DFT results

Crystal  Case  Theory  Remark  Initial-state Zr 3d XPS shift produced by the defect at a single atomic site 2.0 Å from its center [eV]  Initial-state Zr 3d XPS shift produced by the defect at a single atomic site 2.1 Å from its center [eV]  Defect-induced O 1s core-level binding energy shift (initial-state approximation, mean of 2 atoms at 2.3 Å from the defect centre, lower-valued of 2 groups there) [eV]  Initial-state ΔBE(O 1s) due to the defect (single atom, higher ΔBE of 2 site types 2.3 Å from defect center) [eV]  Initial-state O 1s XPS shift produced by the defect at a single atomic site 2.4 Å from its center [eV]  Initial-state Zr 3d XPS shift produced by the defect at a single atomic site 2.4 Å from its center [eV]
amorphous SiO$_{2}$ with an amorphous Hf$_{0.5}$Zr$_{0.5}$O$_{2}$ overlayer  interstitial H (charge -1; 3.0 Å into the amorphous Hf0.5Zr0.5O2 from the interface; nearest its centre are H at 0.0 Å, Zr at 2.0 Å and Zr at 2.1 Å) in a stack  PBEsol on HSE06 geometries  atoms' shifts narrowly missed their lab check; one small model of the interface  -0.43  -0.17  -0.35  -0.27  -0.15  -0.01